DFT results

| crystal | space group | system | expt. | method | remark | formation energy from the elements [eV atom⁻¹] |
|---|---|---|---|---|---|---|
| MgO$_{2}$ (magnesium dioxide) | I4$_{1}$/amd | - | MgO2 (Pa-3): formation enthalpy -148.9 kcal/mol (298 K) | DFT-PBE | - | -0.80 |
| NiCuIn | P3m1 | - | - | DFT (r2SCAN) | doubtful: it includes the strain energy of another functional's geometry | 0.00 |
| CdGeO3 ilmenite | R-3 | - | - | DFT (r2SCAN) | - | -1.66 |
| Sc$_{4}$IrCuZn$_{2}$ | R$\bar{3}$m | - | - | optB88-vdW | doubtful: it includes the strain energy of another functional's geometry | -0.59 |
| moissanite-6H (carborundum) | - | started as P63mc | formation enthalpy -65.2 kJ/mol, or -0.338 eV/atom (6H, 298 K) | revPBE | - | -0.23 |
| AlB3N4 | C2/m | - | - | rVV10 | - | -1.01 |
| IrRhAl | P3m1 | - | - | MACE-MPA-0 (machine-learned potential) | - | -0.47 |
| TaMo2ReS8 | Pmm2 | - | - | DFT (LDA) | doubtful: it includes the strain energy of another functional's geometry | -1.09 |